[transition-state theory with Eckart tunneling on ωB97M-V//ωB97X-D3(BJ)] gas-phase ligand exchange Cu(hfac)(vtms) + AlH3 → CuH(vtms) + AlH2(hfac), hfac: hexafluoroacetylacetonate, vtms: vinyltrimethylsilane, SiC5H12 (remark: not checked against measurements; in ωB97M-V at 300 °C it's limited by collisions, so only an upper bound; overstated, as the saddle lies below the reactants): base-10 logarithm of the limiting high-pressure rate constant k_∞ in cm³ molecule⁻¹ s⁻¹ at 100 °C = -9.4, base-10 logarithm of the limiting high-pressure rate constant k_∞ in cm³ molecule⁻¹ s⁻¹ at 200 °C = -9.3, base-10 logarithm of the limiting high-pressure rate constant k_∞ in cm³ molecule⁻¹ s⁻¹ at 300 °C = -9.3, base-10 logarithm of the limiting high-pressure rate constant k_∞ in cm³ molecule⁻¹ s⁻¹ at 400 °C = -9.2
[a mean-field microkinetic model on optB88-vdW//rev-vdW-DF2 (worse than guessing on published processes)] thermal ALD of WSi₂ on Si-terminated tetragonal WSi₂(112) using W(C₆H₆)₂, SiH₄ and H₂ in sequence, doses: 10 Pa for 2 s then 100 Pa for 10 s then 100 Pa for 10 s, with 5 s purges (remark: this model missed its lab check; the model has no sink for the precursor's carbon, so any that stays limits growth; saturation is unsure, as dense layers rebuild the surface; no growth of WSi2, with solid SiC favoured; that may be false, as this functional puts deposition too far uphill): net Si loading per cycle at T = 300 °C = 0.0061 atoms/nm², net W loading per cycle at T = 300 °C = 0.00 atoms/nm², net Si loading per cycle at T = 400 °C = 0.047 atoms/nm², net W loading per cycle at T = 400 °C = 0.024 atoms/nm²
[B2GP-PLYP-D3(BJ)//ωB97X-D3(BJ)] electron-induced loss of a singly charged chlorine cation from gas-phase Al(SiH₃)Cl₂ leaving neutral Al(SiH₃)Cl and 2 free electrons (remark: not checked against measurements): E_th (thermochemical, 0 K) = 17.82 eV
[DFT (PBEsol)] GaSb-I, B dopant on a Ga site (BGa), zero net charge (remark: the host's gap nearly or wholly closes in this functional): spring constant along the B–Sb axis for each of the 4 nearest Sb atoms = 4.4 eV/Å²
[DFT (r2SCAN)] one added water molecule (whole or as two hydroxyls) in amorphous In-Zn oxide (In:Zn = 1:3), Fermi level at the conduction band minimum, against water vapour (remark: a learned potential made the glass; not checked against measurements, and a related check on crystals missed; without dispersion): standard deviation over sites beside voids of the formation energy (charge 0, as two hydroxyls) = 0.27 eV
[r2SCAN+rVV10] bare Ge(111), with adatoms and rest atoms (2×2), surface Ge atom (bonded to 4 Ge; level with the surface's top heavy atom; one of 3 alike) (remark: the real surface's full reconstruction is left out): smallest bonded Ge–Ge distance = 2.58 angstrom, max. Ge-Ge bond distance = 2.64 angstrom
[non-spin-polarized r2SCAN+rVV10//rev-vdW-DF2] reaction SiIOH* → SiOH* + I* on tetragonal MoSi2(112) (remark: the same calculation in rev-vdW-DF2 missed its lab check; these minima needn't be the lowest): E_a,fwd (from the adjacent pre-TS minimum) = 0.098 eV, transition-state energy relative to the local minimum just after it on the reaction path = 0.514 eV
[scalar-relativistic r2SCAN] free pair of neutral oxygen and arsenic atoms, lab energies for As on stationary O, classical scattering off the repulsive wall of the lowest electronic state found (remark: not checked against measurements): nuclear stopping cross-section S_n(E) at E = 568 eV = 406 eV Å², nuclear stopping cross-section S_n(E) at E = 1705 eV = 720 eV Å², nuclear stopping cross-section S_n(E) at E = 5683 eV = 1120 eV Å², nuclear stopping cross-section S_n(E) at E = 17049 eV = 1500 eV Å²